First-principles data

CrP4 (space group C2/c, #15); r2SCAN; energy above hull 0.0 meV/atom; cohesive energy 3.72 eV/atom; density 3.76 g/cm³